With HSE03, we obtain for a sheet of AsSbSeTe2 a calculated band gap E_g of 0.93 eV. With r²SCAN, we obtain for orthorhombic TaTiRu2Co2 [Imm2] a V/N of 13.7 Å3/atom. With GGA-PBE, we obtain for CuPd2AuSn2 [P-3m1] (at 10 GPa) a V/N of 16.5 Å3/atom. With GGA-PBE, we obtain for rhombohedral B5N4P [R3m] ((0001) in-plane biaxial strain of -1.5%) a (0001) out-of-plane strain of 1.153 %.